DFT results

| Compound | System | Theory | Remark | Oxygen-17 quadrupolar coupling C_Q [MHz] |
|---|---|---|---|---|
| InGaZnO4 quenched into the amorphous state at 270 K ps⁻¹ | O atom (bonded to 3 In and 1 Zn; 3.87 Å from the defect) at interstitial H (charge -1; as a hydroxyl; nearest metals Ga at 2.4 Å, In at 2.5 Å, Zn at 2.6 Å, In at 2.7 Å and Zn at 2.7 Å) | LAK on r2SCAN geometries | such values missed their lab check; a learned potential made the glass; it may ionize in a larger cell; metals trap two of the electrons, and in HSE06 such forms are almost never as stable as charge +1; includes a lasting rearrangement of the glass | 1.73 |